DFT results

According to r2SCAN+rVV10, SrMgZn₂Ge₂ (space group P-3m1) (ε_biax = -2.4% in the (0001) plane) has a density of states within about 0.2 eV of the Fermi level of 0.113 states/eV per atom, an energy relative to the unstrained cell of 13.45 meV/atom and a mean in-plane stress, positive in tension of -4.565 GPa.
At the GGA-PBEsol level, CdSnAsSb (space group R3m) shows a density of states within about 0.2 eV of the Fermi level of 0.080 states/eV per atom, a shear modulus (Hill average) of 17.17 GPa, a Young's modulus (Hill average) of 45.72 GPa, an elastic constant C11 of 80.24 GPa, an elastic constant C12 of 40.65 GPa and an elastic constant C13 of 23.78 GPa.
According to LDA, PbTe₂ (space group I4/mcm) has a density of states within about 0.2 eV of the Fermi level of 0.142 states/eV per atom.
At the LDA (VWN) level, Zn2Ag2Al (space group I4/mmm) shows a density of states within about 0.2 eV of the Fermi level of 0.290 states/eV per atom.